Simulation summary

Within SG4, tetragonal ZnTiN<sub>2</sub> in I-42d (+1.5% biaxial strain in the (001) plane) is found to have an E(ε) − E(0) of 2.450 meV atom⁻¹ and a mean in-plane stress σ<sub>∥</sub> (positive = tensile) of 2.258 GPa.
Within GFN1-xTB (tight binding), trigonal B<sub>4</sub>N<sub>2</sub>PAs in P3m1 (+0.75% shear strain between [11-20] and [0001]) is found to have an E(ε) − E(0) of 0.217 meV atom⁻¹ and a shearing stress of 0.983 GPa.
Within r2SCAN+D3(BJ)-ATM, MgHg3SeTe3 in R3m (-1.6% biaxial strain in the (0001) plane) is found to have an E(ε) − E(0) of 3.980 meV atom⁻¹ and a mean in-plane stress σ<sub>∥</sub> (positive = tensile) of -1.213 GPa.
rhombohedral GaAlNP in R3m (+1% biaxial strain in the (0001) plane) was studied in GGA-PBEsol, where its E(ε) − E(0) equals 1.998 meV atom⁻¹ and its mean in-plane stress σ<sub>∥</sub> (positive = tensile) equals 2.057 GPa.
Within MACE-MPA-0 (machine-learned potential), Sr2Au2ZnSi5 in Amm2 (-0.5% uniaxial strain along [100]) is found to have an E(ε) − E(0) of 0.087 meV atom⁻¹ and a σ (uniaxial, tension positive) of -0.274 GPa.
Within r²SCAN, triclinic Sc<sub>2</sub>TeSe<sub>3</sub> in P1 (-4.5% biaxial strain in the (010) plane) is found to have an E(ε) − E(0) of 26.46 meV atom⁻¹ and a mean in-plane stress σ<sub>∥</sub> (positive = tensile) of -3.897 GPa.
cubic Li<sub>2</sub>O in Fm-3m (-4.5% biaxial strain in the (110) plane, other dimensions held) was studied in r²SCAN, where its E(ε) − E(0) equals 29.62 meV atom⁻¹ and its mean in-plane stress σ<sub>∥</sub> (positive = tensile) equals -13.41 GPa.
Within r²SCAN, tetragonal AgCuIn<sub>2</sub>Te<sub>4</sub> in I-42m (-1% biaxial strain in the (001) plane) is found to have an E(ε) − E(0) of 1.025 meV atom⁻¹ and a mean in-plane stress σ<sub>∥</sub> (positive = tensile) of -0.518 GPa.
monoclinic Pb<sub>2</sub>Cd<sub>2</sub>SSe<sub>3</sub> in Pm (+1.2% shear strain between [001] and [010]) was studied in PET-MAD-S 1.6 (machine-learned potential), where its E(ε) − E(0) equals 0.212 meV atom⁻¹ and its shearing stress equals 0.232 GPa.
tetragonal BaO<sub>2</sub> in I4/mmm (-3% uniaxial strain along [100], other dimensions held) was studied in GAM, where its E(ε) − E(0) equals 7.034 meV atom⁻¹ and its σ (uniaxial, tension positive) equals -4.021 GPa.
Within GGA-PBEsol, rhombohedral ScZnAlO<sub>4</sub> in R3m (-2.4% uniaxial strain along [0001]) is found to have an E(ε) − E(0) of 4.494 meV atom⁻¹ and a σ (uniaxial, tension positive) of -5.306 GPa.
Within GGA-PBEsol, stannite Cu<sub>2</sub>ZnSiTe<sub>4</sub> in I-42m (-0.75% uniaxial strain along [110]) is found to have an E(ε) − E(0) of 0.328 meV atom⁻¹ and a σ (uniaxial, tension positive) of -0.540 GPa.
Within r²SCAN, AgTaO3 in C2/m (+1.6% biaxial strain in the (010) plane) is found to have an E(ε) − E(0) of 4.227 meV atom⁻¹ and a mean in-plane stress σ<sub>∥</sub> (positive = tensile) of 2.921 GPa.
orthorhombic GaAlN<sub>2</sub> in Pmc2<sub>1</sub> (-1% biaxial strain in the (001) plane) was studied in r²SCAN, where its E(ε) − E(0) equals 3.362 meV atom⁻¹ and its mean in-plane stress σ<sub>∥</sub> (positive = tensile) equals -4.820 GPa.
Within MS-B86bl, zinc-blende GaN (+3% uniaxial strain along [111]) is found to have an E(ε) − E(0) of 8.562 meV atom⁻¹ and a σ (uniaxial, tension positive) of 9.719 GPa.
Within HSE, tetragonal Pt<sub>3</sub>RhCu<sub>2</sub>Al<sub>6</sub> in I4mm (+2% biaxial strain in the (001) plane) (remark: doubtful) is found to have an E(ε) − E(0) of 7.148 meV atom⁻¹.
Within r²SCAN, beta-Ga2O3 in C2/m (+3% biaxial strain in the (010) plane, other dimensions held) is found to have an E(ε) − E(0) of 24.20 meV atom⁻¹ and a mean in-plane stress σ<sub>∥</sub> (positive = tensile) of 11.64 GPa.
bronze-phase TiO<sub>2</sub> (+2.25% shear strain between [001] and [010]) was studied in MACE-MPA-0 (machine-learned potential), where its E(ε) − E(0) equals 1.242 meV atom⁻¹ and its shearing stress equals 1.436 GPa.
rhombohedral In<sub>3</sub>Al<sub>2</sub>PSb<sub>4</sub> in R3m (+3% biaxial strain in the (0001) plane) was studied in PET-OMat-S (machine-learned potential), where its E(ε) − E(0) equals 15.61 meV atom⁻¹ and its mean in-plane stress σ<sub>∥</sub> (positive = tensile) equals 2.489 GPa.
LiLa2NbO6 in P21/c (-1% biaxial strain in the (001) plane) was studied in r²SCAN, where its E(ε) − E(0) equals 1.346 meV atom⁻¹ and its mean in-plane stress σ<sub>∥</sub> (positive = tensile) equals -1.706 GPa.
Ba2BiSbO6 in C2/m (+1% uniaxial strain along [100]) was studied in rVV10, where its E(ε) − E(0) equals 0.737 meV atom⁻¹ and its σ (uniaxial, tension positive) equals 1.556 GPa.
cubic Cu<sub>3</sub>PSe<sub>4</sub> in P-43m (-1% biaxial strain in the (001) plane) was studied in HSE, where its E(ε) − E(0) equals 0.982 meV atom⁻¹ and its mean in-plane stress σ<sub>∥</sub> (positive = tensile) equals -0.758 GPa.
Within r2SCAN+D3(BJ), monoclinic Hf<sub>2</sub>TiS<sub>5</sub>Se in Cm (+3% uniaxial strain along [100]) is found to have an E(ε) − E(0) of 1.584 meV atom⁻¹ and a σ (uniaxial, tension positive) of 0.720 GPa.
Within r²SCAN, KAsF6 in R-3 (+3% uniaxial strain along [0001]) is found to have an E(ε) − E(0) of 1.322 meV atom⁻¹ and a σ (uniaxial, tension positive) of 0.958 GPa.